Computed values

formula & space group & method & result \\
\hline
Ta$_{3}$Nb$_{4}$VC$_{2}$N$_{6}$ & Cm & r2SCAN meta-GGA & mean distance from N to its 6 nearest neighbours 2.221 Å; mean distance from C to its 6 nearest neighbours 2.212 Å \\
Ta3Nb3P4N2 & P1 & DFT (PBEsol) & mean distance from N to its 6 nearest neighbours 2.387 Å \\
Sc$_{3}$S$_{2}$N & Immm & DFT (PBE) & mean distance from N to its 6 nearest neighbours 2.341 Å \\
HfZr$_{7}$C$_{5}$N$_{3}$ & Cm & r2SCAN meta-GGA & mean distance from N to its 6 nearest neighbours 2.332 Å; mean distance from C to its 6 nearest neighbours 2.327 Å \\
Ta4C3N & Fmm2 & DFT (PBEsol) & mean distance from N to its 6 nearest neighbours 2.250 Å \\
TaWCN & Cm & DFT (PBE) & mean distance from N to its 6 nearest neighbours 2.227 Å; mean distance from C to its 6 nearest neighbours 2.225 Å \\